{"formula": "amorphous InGaZnO4 (cooled at 3 K/ps)", "case": "Ga atom (bonded to 4 O at 1.80 to 1.92 Å), defect-free, quenched sample 7", "xc": "HSE06 on r²SCAN geometries", "remark": "such values missed their lab check; a learned potential made the glass", "⁷¹Ga C_Q [MHz]": 21.2}